Within r²SCAN, from the Fermi surface, orthorhombic YPtAl (space group Pnma) is found to have an average Drude plasma frequency of 3.56 eV. Within r²SCAN, from the Fermi surface, hexagonal ThFe₃Co₂ (space group P6/mmm) is found to have an average Drude plasma frequency of 3.77 eV. Within r²SCAN, from the Fermi surface, W2ReRh3 (space group P2/m) is found to have an average Drude plasma frequency of 5.84 eV. Within r²SCAN, from the Fermi surface, hexagonal La₃Ge₅ (space group P6̄2c) is found to have an average Drude plasma frequency of 2.49 eV. cubic ordered Ta₁.₅Nb₀.₅Ni (space group Fd3̄m) was studied in r²SCAN, from the Fermi surface, where its average Drude plasma frequency equals 2.25 eV. orthorhombic TaMnAl (space group Cmcm) was studied in r²SCAN, from the Fermi surface, where its average Drude plasma frequency equals 1.83 eV. Within r²SCAN, from the Fermi surface, orthorhombic Co₃AlSi₅ (space group Imm2) is found to have an average Drude plasma frequency of 5.89 eV. cubic Co₂TiSi (space group Fm3̄m) was studied in r²SCAN, from the Fermi surface, where its average Drude plasma frequency equals 2.99 eV.